First-principles data

r2SCAN+U+rVV10 gives the (011) surface of CuTcO4 (copper technetium oxide) (Pna21) a surface energy of 0.28 J/m2.
r2SCAN+rVV10 gives Al5As3Se3 (Cm) a shear modulus of 32 GPa and a Young's modulus of 80 GPa.